{"compound": "Zr8Sn", "space_group": "I4/mmm", "method": "DFT-r2SCAN", "mean atomic volume [Å³/atom]": 22.9}
{"compound": "K₂CaCdP₂", "space_group": "Ibam, No. 72", "method": "r2SCAN+rVV10", "mean atomic volume [Å³/atom]": 27.9}